Computed values

According to rev-vdW-DF2, RuO3 on Ru(0001) with 5.9 preadsorbed I atoms per nm² (cell cross-section 1.02 nm^2) has a nearest-neighbour distance from adsorbate Ru to surface Ru of 2.60 Å, a minimum bond length from adsorbed-species oxygen to surface ruthenium of 1.98 Å and a maximum Ru-O bond length within the adsorbate of 1.82 Å.